DFT results

Crystal; Space group; Case; Theory; min. optical phonon freq. at Γ (imag. as negative) [cm⁻¹]
Al3BN2P2; Cm, monoclinic; -; DFT (PBEsol); 141.7
NbCoAg intermetallic; P6_3/mmc, hexagonal; -; r2SCAN meta-GGA; -284.5
MnNbVO6; P1; on the lattice of CuNbVO6; SevenNet-l3i5 (machine-learned potential); 85.16
MoFe2Ni intermetallic; P4/mmm, tetragonal; P = 2.5 GPa; DFT (PBEsol); 166.5